DFT results

| compound | symmetry | case | observed | theory | work function [eV] |
|---|---|---|---|---|---|
| NbRh | - | thin (110)-oriented layer, approximately 8 Å thick, with Cu on the outermost Rh sites | - | DFT-LDA | 4.30 |
| NbReSi(10-10) | No. 189 | 11.9 Å thin film | - | RPBE | 4.05 |
| Hf2GeSi3 | C2 | (100) surface, 8.8 Å film | - | DFT (PBEsol) | 4.11 |
| rammelsbergite (NiAs2) | Pnnm | (010) surface, 11.5 Å film | - | DFT-LDA | 4.91 |
| NiSi(0 0 1) | No. 59 | 9.4 Å thin film | NiSi (Pnma): work function = 4.84 eV | rVV10 | 4.64 |
| CoAuTl2Al2(11-20) | No. 166 | 6.3 Å thin film | - | r2SCAN meta-GGA | 4.17 |
| LiPd(11-20) | No. 187 | 8.2 Å thin film | - | DFT (PBEsol) | 3.66 |
| Ti2SiGe | C2/m | (100) surface, 4.4 Å film | - | DFT-LDA | 3.89 |